First-principles data

GeBi2Te4 [R-3m], 2D sheet, N = 2 layers; DFT-LDA; ionization energy: 4.9 eV